First-principles data

According to HSE, Ba1 Ga4 Pt2 Rh1 (R-3m, no. 166) has a near-Fermi-level density of states (DOS, window half-width ≈ 0.2 eV) of 0.407 states/eV per atom. According to HISS, the (11-20) surface of Ba2Pd6GaAs (R-3m) (9.9 Å film) has a near-Fermi-level density of states (DOS, window half-width ≈ 0.2 eV) of 0.240 states/eV per atom. At the r²SCAN level, the (100) surface of Zr2PtGe2 (C2/m) (8.9 Å film) shows a specific surface energy of 1.82 J m⁻². According to r²SCAN, a titanium-on-vanadium substitution (Ti_{V}) in In1 Mg2 O6 V1 (R3, no. 146) (1 in every 4 substituted) has a cell length a of 5.156 Å, a lattice parameter c of 13.93 Å, a mean dopant-site bond length (CN = 3) of 1.903 Å and a change in average atomic volume of 0.819 %. At the SOGGA level, Bi1 O6 Sc1 Sr2 (R-3, no. 148) (remark: doubtful) shows a hole effective mass (harmonic mean over directions) of 2.628 m₀. At the GGA-PBEsol level, Ga2GeSe (I-42d) shows a volume of 23.6 Å³ per atom. At the PET-MAD-S 1.6 (machine-learned potential) level, KRhSe2 (R-3m) shows a volume of 22.8 Å³ per atom. According to r²SCAN, a neutral vacancy on the gallium sublattice (V_{Ga}) in Ga1 Mg3 Ni2 (Fd-3m, no. 227) (24-atom supercell) has an average nearest-neighbor outward relaxation at the defect site of -0.005 Å and a maximum host-atom displacement Δr_max of 0.069 Å.